DFT results

Task: estimate the DFT-r2SCAN result for a F interstitial defect in bcc columbium (lowest-energy structure on the migration pathway) (remark: the same calculation in PBEsol missed its lab check).
Answer: relaxation volume 10.9 Å3

Task: estimate the r2SCAN ΔSCF on r2SCAN+rVV10 geometries result for a B atom (in B2H6; bonded to 3 H, and to O of the surface) of reacted B2H6 (rearranged) on bare monoclinic-phase HfO2 (-111) substrate (adsorbed at an areal density of 0.76/nm²) (remark: not checked against measurements; other products may be lower).
Answer: BE(B 1s) − BE(B 1s, B bonded to 4 H and B in B2H6 gas) -1.09 eV, initial-state contribution to the B 1s core-level shift relative to B bonded to 4 H and B in gas-phase B2H6 0.69 eV and final-state contribution to the B 1s core-level shift relative to B bonded to 4 H and B in gas-phase B2H6 -1.78 eV

Task: estimate the ωB97M-V//ωB97X-D3(BJ) result for the F-loss channel forming IrF2(NH2)⁻ in DEA to gaseous IrF3(NH2) (remark: not checked against measurements).
Answer: Eth (thermochemical, 0 K) 1.45 eV

Q: What does harmonic transition-state theory on rev-vdW-DF2 give for the reaction CH3C(O)O* → CH2C(O)O* + H* on Ru(0001) (remark: this method missed its lab check on barriers)?
A: The base-10 logarithm of the forward reaction rate constant in s⁻¹ at 200 °C is 4.9, the base-10 logarithm of the forward reaction rate constant in s⁻¹ at 300 °C is 6.1, the base-10 logarithm of the forward reaction rate constant in s⁻¹ at 400 °C is 7.0 and the log10(k_rev/s⁻¹) at 300 °C, per site at unit coverages is 6.7.

Task: estimate the HISS result for Mo on In's site in bixbyite In2O3 (space group Ia-3) (on the In site with 6 O neighbours at a mean 2.19 Å, net spin 1 μB at charge +2 and 2 μB at charge +1, in a metastable form at charge +2) (remark: the host also self-traps holes; such barriers missed their lab check, and real ones can be far lower).
Answer: Marcus barrier for hole capture in charge state +1 0.44 eV

Task: estimate the optB88-vdW//rev-vdW-DF2 result for the reaction Al(iPr-amd)Cl2* → Al(iPr-amd)Cl* + Cl* on Al/Co-terminated CoAl(110) (iPr-amd: N,N'-diisopropylacetamidinate) (remark: the same calculation in rev-vdW-DF2 missed its lab check; the program warned about an electronic state).
Answer: forward barrier Ea,fwd, referenced to the adsorbed reactant 0.14 eV

Q: What does DFT-r2SCAN give for Ge at the Σ5 (210)/[001] symmetric tilt GB in body-centred cubic Mo (on a Mo site at a distance of 1.0 Å from the grain boundary plane, 1 solute atom per 0.89 nm² of boundary) (remark: this method missed its lab check)?
A: The impurity segregation energy with respect to the substitutional position in bulk Mo (negative = attractive) is -0.54 eV.

Q: What does r2SCAN-D4/SMD//B3LYP-D4 with 12 explicit outer waters give for the conversion of [WO4]²⁻ and H2O2 to [WO3(O2)]²⁻ and H2O in the aqueous phase (ligand, in any protonation state: peroxide) (remark: not checked against measurements, and ωB97M-V/SMD's mean absolute error on binding constants is 1.8 log units)?
A: The log K at 25 °C is 1.8.

Q: What does a collision-limit estimate on CCSD(T)//PBE0-D3(BJ) give for the gas-phase reaction AlHCl2 → AlCl2 + H (remark: not checked against measurements)?
A: The common logarithm of an upper bound on the high-pressure-limit rate constant in s⁻¹ at 200 °C is -22.4, the common logarithm of an upper bound on the high-pressure-limit rate constant in s⁻¹ at 300 °C is -15.6 and the common logarithm of an upper bound on the high-pressure-limit rate constant in s⁻¹ at 400 °C is -10.8.

Task: estimate the ωB97M-V//ωB97X-D3(BJ) result for gaseous BeI (name: beryllium monoiodide).
Answer: contribution of beryllium 2s atomic orbitals to the molecular orbital that loses an electron on vertical ionization 67 %, contribution of iodine 5p atomic orbitals to the molecular orbital that loses an electron on vertical ionization 16 %, fraction of the vertically ionized orbital outside the occupied free-atom shells 14 % and RMS radius of the orbital vacated by vertical ionization 1.7 Å

Task: estimate the transition-state theory on r2SCAN+rVV10 result for the etch step (*Si)2(*SiF)Si• + CF4(g) → (*Si)2(*SiF)SiF + CF3(g) (the dangling bond taking F from CF4) on dimer-reconstructed Si(100)-(2×1) surface with each dimer atom capped by one F (1.18 nm² slab cell) (remark: this method missed its lab check on barriers; semilocal DFT tends to lower or remove radicals' barriers).
Answer: log10 of the reaction rate per free site (s⁻¹) from the gas at 1 Torr and 25 °C -13.1, log10 of the reaction rate per free site (s⁻¹) from the gas at 1 Torr and 250 °C -6.0, log10 of the reaction rate per free site (s⁻¹) from the gas at 1 Torr and 600 °C -2.0, log10(k/s⁻¹) from the adsorbed state at 25 °C -6.7, log10(k/s⁻¹) from the adsorbed state at 250 °C 1.8 and log10(k/s⁻¹) from the adsorbed state at 600 °C 6.3

Task: estimate the DFT-r2SCAN result for an O atom (bonded to 1 In, 1 Ga and 1 Zn; 3.62 Å from the defect) at an O vacancy (charge 0; the missing O was bonded to 2 In, 1 Ga and 1 Zn; nearest metals Zn at 1.5 Å, Ga at 1.6 Å, In at 2.3 Å, In at 2.6 Å and Zn at 3.8 Å) in reduced-density amorphous InGaZnO4 (ρ = 5.53 g cm⁻³) (remark: not checked against measurements; a learned potential made the glass; with the core hole its sign may differ).
Answer: initial-state O 1s core-level shift (CLS) from the mean O binding energy in the defect-free film -0.27 eV and defect-induced initial-state shift in the O 1s binding energy of the same atom -0.02 eV

Q: What does DFT-HSE06 give for a F-on-N substitution in h-boron nitride (Δμi = 0 for all elements, relative to the elemental phases) (remark: not checked against measurements)?
A: The defect formation energy E^f for a mid-gap Fermi level is 3.36 eV, the favored charge state for the Fermi level at the gap center is 0.00 e, the ΔEf(q = +2) with the Fermi energy at the VBM is -0.01 eV, the ΔEf(q = 0) with the Fermi energy at the VBM is 3.36 eV and the ΔEf(q = -1) with the Fermi energy at the VBM is 8.36 eV.

Q: What does DFT-r2SCAN give for B on Si's site next to C on N's site in β-Si3N4 (space group P63/m) (in its lowest form at each charge) (remark: not checked against measurements)?
A: The (0/-1) CTL above the VBM is 0.90 eV, the pressure coefficient of the energy separation from the VBM up to the (0/-1) level is 15 meV/GPa and the rate of change with pressure of EC − ET for the (0/-1) level is 0 meV/GPa.

Task: estimate the DFT-r2SCAN result for Nb solute atom at an Os lattice site near the I2 SF on (0001) of osmium (space group P63/mmc, hexagonal) (remark: not checked against measurements).
Answer: segregation energy at the site closest to the fault plane (negative = bound) -0.288 eV

Q: What does LAK ΔSCF on r2SCAN geometries give for a Ga atom (with a share of the trapped electrons; neighbours O at 1.87, 1.91 and 1.92 Å; nearest metal In at 2.67 Å; 1.65 Å from the defect) at an O vacancy (charge 0; the missing O was bonded to 1 In and 1 Ga; nearest metals Ga at 1.6 Å, In at 1.7 Å, Ga at 2.8 Å, Zn at 3.0 Å and Ga at 3.7 Å) in a-InGaZnO (In:Ga:Zn = 1:4:1) (remark: not checked against measurements; a learned potential made the glass)?
A: The ΔBE(Ga 2p) relative to the Ga mean in the defect-free film is -0.40 eV.